crystal	space group	method	nearest-neighbour bond length d(Ba–Rh) [Å]	nearest-neighbour bond length d(Ba–As) [Å]
monoclinic Ba$_{4}$RhAs	P2$_{1}$/c	r²SCAN	3.05	3.23